Task: estimate the SevenNet-l3i5 (machine-learned potential) result for ZrIr4Ag (space group F-43m).
Answer: lowest zone-center optical phonon frequency (negative if imaginary) 34.00 1/cm

Task: estimate the MACE-MPA-0 (machine-learned potential) result for Nb2RuCo (space group P4/mmm) (remark: not the ground state).
Answer: C44 48.68 GPa, ν (Hill average) 0.398, polycrystalline longitudinal elastic wave velocity v_l 5.270 km s⁻¹, polycrystalline shear wave velocity 2.168 km s⁻¹ and elastic-constant Debye temperature T_D 293.9 K

Task: estimate the SevenNet-0 (machine-learned potential) result for Nb3VO8 (space group P2/m) (-1.5% biaxial strain in the (001) plane).
Answer: atomic volume 12.2 Å³/atom

Q: What does PBE+U give for Cs2Ni3PbF12 (space group R-3m)?
A: The formation energy is -2.52 eV per atom.